Formula  Symmetry  System  Theory  Result
orthorhombic BaCaTi2O6  #38  under biaxial strain of -3% in the (010) plane  r2SCAN  calculated E_g^dir 2.812 eV
orthorhombic CuAgC4N6  #38  under biaxial strain of +2% in the (001) plane  r2SCAN  calculated E_g^dir 2.669 eV
tetragonal Rb3NbO4  #121  under biaxial strain of +4.5% in the (100) plane  PBEsol  calculated E_g^dir 3.256 eV
trigonal Pb2Mg2SSe3  #156  -  SCAN0  calculated E_g^dir 3.019 eV
monoclinic CH5NSe2  #7  4 GPa  HSE06+D3  calculated E_g^dir 1.643 eV
tetragonal LiMgAsO4  #82  -  HSE06  calculated E_g^dir 6.327 eV; directional harmonic mean hole mass ⟨1/m_h*⟩⁻¹ 4.274 m₀
Zr2SSe3  -  sheet  HSE06@PBE  calculated E_g^dir 1.583 eV
trigonal HfGeSi2O8  #143  -  HSE06@PBE  calculated E_g^dir 6.467 eV